formula & symmetry & method & θD^el [K] \\
\hline
La2OCl & R-3m & hybrid DFT (HSE06) & 312.0 \\
rhombohedral Bi1 F4 Tl1 & No. 166 & DFT-PBEsol & 209.0 \\